{"formula": "bare Rh(111)", "case": "C atom (in CO; bonded to O, and to 3 Rh of the surface) of reacted Co(CO)3(NO) (split into C2CoNO3 (on Rh) and CO (on Rh)), coverage 1.01 per nm²", "xc": "RPBE ΔSCF on r2SCAN+rVV10 geometries", "remark": "not checked against measurements; other products may be lower", "binding-energy shift ΔE_b of the C 1s photoemission peak after adding the work function of the surface without adsorbates, taking C attached to O and Co in gas-phase Co(CO)3(NO) as zero [eV]": -3.33}
{"formula": "clean (111) surface of iridium", "case": "C atom (in CHO; bonded to H and O, and to Ir of the surface) of reacted HCHO (split into CHO (on Ir) and H (on Ir)), coverage 0.98 × 10¹⁴ cm⁻²", "xc": "PBEsol ΔSCF on r2SCAN+rVV10 geometries", "remark": "not checked against measurements; other products may be lower", "C 1s binding energy shift relative to C bonded to 2 H and O in gas-phase HCHO, with the work function of the adsorbate-free surface added [eV]": -3.69}
{"formula": "4H-silicon carbide", "case": "N–N complex (N_i–N_C), 4H polytype, charge 0, on the C site with 4 Si at 1.88 to 1.90 Å, atom: C with 4 Si at 1.90 to 1.92 Å, 3.1 Å from the defect", "xc": "r2SCAN ΔSCF", "remark": "such values missed their lab check", "C 1s core-level shift relative to the same site in the perfect crystal [eV]": 0.28, "C 1s binding energy minus its site-averaged value in the defect-free lattice [eV]": 0.31, "C 1s initial-state CLS vs. the equivalent site in defect-free bulk [eV]": 0.33, "final-state relaxation contribution to the C 1s BE shift from the perfect-lattice value at the same site [eV]": -0.05}
{"formula": "α-cristobalite SiO2(101) with 4.9 single silanols per nm²", "case": "C atom (bonded to H, 2 C and Mg; one of 8 alike) of intact adsorbed Mg(EtCp)2, coverage 0.61 per nm²", "xc": "r2SCAN ΔSCF on r2SCAN+rVV10 geometries", "remark": "not checked against measurements", "core-level C 1s binding-energy shift (relative to C bonded to H, 2 C and Mg in gaseous Mg(EtCp)2, 1.42, 1.42 and 2.32 Å from its heavy neighbours) [eV]": -0.95, "initial-state part of the C 1s shift (relative to C bonded to H, 2 C and Mg in gaseous Mg(EtCp)2, 1.42, 1.42 and 2.32 Å from its heavy neighbours) [eV]": -0.31, "final-state (screening) part of the C 1s shift (relative to C bonded to H, 2 C and Mg in gaseous Mg(EtCp)2, 1.42, 1.42 and 2.32 Å from its heavy neighbours) [eV]": -0.64}
{"formula": "(2×2)-O/Ru(0001) (0.25 ML, hcp hollow)", "case": "C atom (in C4H12N2Si; bonded to 3 H and N; C-N 1.46 Å; one of 2 alike) of reacted SiH2(NMe2)2 (split into C4H12N2Si (on O and Ru) and 2 × H (on Ru)), coverage 0.99 × 10¹⁴ cm⁻²", "xc": "PBEsol ΔSCF on r2SCAN+rVV10 geometries", "remark": "not checked against measurements; other products may be lower; the hole is probably overscreened in this small cell", "core-level C 1s binding-energy shift (relative to C bonded to 3 H and N in gaseous SiH2(NMe2)2, after adding the adsorbate-free surface's work function) [eV]": -0.57}
{"formula": "bare C54-phase TiSi2(001)", "case": "C atom (bonded to H, 2 C and Co; one of 5 alike) of intact adsorbed CoCp(CO)2, coverage 0.64 × 10¹⁴ cm⁻²", "xc": "PBEsol ΔSCF on r2SCAN+rVV10 geometries", "remark": "not checked against measurements; the thin slab distorts; the surface is metastable, as it has a lower form; at best metastable, as a reacted form is lower; a bond of the surface opens", "core-level C 1s binding-energy shift (relative to C bonded to H, 2 C and Co in gaseous CoCp(CO)2, after adding the adsorbate-free surface's work function) [eV]": -2.36}
{"formula": "NH2/H-terminated Si(100)-(2×1) (one of each per dimer, all NH2 on the same side of the dimer row)", "case": "C atom (in C5H8O2; bonded to O and 2 C, and to Si of the surface) of reacted acetylacetone (enol) (inserted into a surface Si-Si bond), coverage 0.85 × 10¹⁴ cm⁻²", "xc": "PBEsol ΔSCF on r2SCAN+rVV10 geometries", "remark": "not checked against measurements; other products may be lower", "ΔE_b(C 1s) relative to the C site in an isolated Hacac molecule bonded to O and 2 C (non-H neighbors at 1.25, 1.43 and 1.50 Å) [eV]": -2.54}
{"formula": "clean (111) surface of copper", "case": "C atom (bonded to F, and to 3 Cu of the surface) of intact adsorbed CF, coverage 1.14 × 10¹⁴ cm⁻²", "xc": "PBEsol ΔSCF on r2SCAN+rVV10 geometries", "remark": "not checked against measurements", "work-function-corrected C 1s binding energy shift vs. C with 4 bonded H neighbours in CH4 vapour (Φ of the adsorbate-free surface added) [eV]": -1.01}
{"formula": "clean Si-Co-Si trilayer-terminated CoSi2(111)", "case": "C atom (bonded to 2 H and O, and to Si of the surface) of intact adsorbed HCHO, coverage 0.91 × 10¹⁴ cm⁻²", "xc": "PBEsol ΔSCF on r2SCAN+rVV10 geometries", "remark": "not checked against measurements", "C 1s binding energy shift relative to C bonded to 2 H and O in gas-phase HCHO, with the work function of the adsorbate-free surface added [eV]": -4.29}
{"formula": "OH-terminated amorphous Al2O3 (7.2 OH nm⁻²)", "case": "C atom (bonded to 3 H and Si; C-Si 1.85 Å) of intact adsorbed trimethyl(pyrrolidino)silane, coverage 0.90 × 10¹⁴ cm⁻²", "xc": "PBEsol ΔSCF on r2SCAN+rVV10 geometries", "remark": "not checked against measurements; one small patch, and a learned potential made the glass; the surface is metastable, as it has a lower form; a bond of the surface opens", "core-level C 1s binding-energy shift (relative to C bonded to 3 H and Si in gaseous SiMe3(NC4H8)) [eV]": -0.28}
{"formula": "O-covered Mo(110) (0.50 ML, threefold sites, 2×1)", "case": "C atom (in C8H8O2Ru; bonded to H, 2 C and Ru; one of 2 alike) of reacted tricarbonyl(1,3-cyclohexadiene)ruthenium (split into C8H8O2Ru (on Mo and O) and CO (on Mo)), coverage 0.89 × 10¹⁴ cm⁻²", "xc": "PBEsol ΔSCF on r2SCAN+rVV10 geometries", "remark": "not checked against measurements; other products may be lower", "core-level C 1s binding-energy shift (relative to C bonded to H, 2 C and Ru in gaseous Ru(chd)(CO)3, 1.41, 1.43 and 2.19 Å from its heavy neighbours, after adding the adsorbate-free surface's work function) [eV]": -2.03}
{"formula": "carbon", "sg": "Fd-3m", "case": "substitutional N impurity, charge +1, atom: C with 3 C at 1.54 Å and 1 N at 1.56 Å, 1.6 Å from the defect", "xc": "PBEsol ΔSCF on r2SCAN geometries", "remark": "such values missed their lab check", "C 1s core-level shift (CLS) referenced to the ideal bulk crystal [eV]": 2.14}
{"formula": "bare non-crystalline InGaZnO4", "case": "C atom (bonded to H, O and 2 C) of intact adsorbed iPrOH, coverage 0.86 × 10¹⁴ cm⁻²", "xc": "HSE06 ΔSCF on r2SCAN+rVV10 geometries", "remark": "not checked against measurements; one small patch, and a learned potential made the glass", "core-level C 1s binding-energy shift (relative to C bonded to H, O and 2 C in gaseous iPrOH) [eV]": 0.43}
{"formula": "clean (0001) surface of cobalt", "case": "C atom (in C7H10Pt; bonded to H and 2 C, and to 2 Co of the surface) of reacted Pt(MeCp)Me3 (split into C7H10Pt (on Co) and 2 × CH3 (on Co)), coverage 1.19 × 10¹⁴ cm⁻²", "xc": "PBEsol ΔSCF on r2SCAN+rVV10 geometries", "remark": "not checked against measurements; other products may be lower", "core-level C 1s binding-energy shift (relative to C bonded to H, 2 C and Pt in gaseous Pt(MeCp)Me3, 1.41, 1.43 and 2.33 Å from its heavy neighbours, after adding the adsorbate-free surface's work function) [eV]": -0.88}
{"formula": "bare (-111) surface of monoclinic HfO2", "case": "C atom (bonded to 3 H and C; 1.8 Å above the adsorbate-free surface's top heavy atom) of intact adsorbed GaEt3, coverage 0.76 × 10¹⁴ cm⁻²", "xc": "PBEsol ΔSCF on r2SCAN+rVV10 geometries", "remark": "not checked against measurements", "C 1s XPS chemical shift vs. C bonded to 3 H and one C in gaseous TEGa [eV]": -0.65}
{"formula": "bare NiSi(010), in the setting Pnma, whose b is the shortest axis", "case": "C atom (bonded to 3 H and Al, and to Ni of the surface; C-Al 2.08 Å, C-surface Ni 2.20 Å) of intact adsorbed AlMe3, coverage 0.89 per nm²", "xc": "RPBE ΔSCF on r2SCAN+rVV10 geometries", "remark": "not checked against measurements; the thin slab distorts; the surface is metastable, as it has a lower form; at best metastable, as a reacted form is lower", "chemical shift of the carbon 1s binding energy relative to carbon bound to 3 H and Al in vapour-phase trimethylaluminium, after adding the work function that the surface has before adsorption [eV]": -1.28}